Simulation summary

| Compound | Space group | System | Theory | Remark | Result |
|---|---|---|---|---|---|
| HT-clinoenstatite MgSiO3 | - | (0 0 1) surface plane, 4.9 Å film | PBE+D3 | - | E_vac − E_CBM 2.2 eV |
| HgZnSSe | R3m, rhombohedral | - | PBEsol | doubtful: the gap is so narrow that the bands may be inverted | conduction-band effective mass 0.03 m0 |
| TiVSe2Te2 | Pm, monoclinic | freestanding sheet, 2 layers | PBE+D3(BJ) | - | net spin moment 0.2 μ_B/atom |
| Pb3Ge2Si | P3m1, trigonal | (11-20) surface plane, 4.5 Å film | PBE | - | average distance from each atom to its closest neighbor 2.730 Å; film thickness measured between the outermost atomic centers 3.015 Å; closest atom–atom distance 2.681 Å |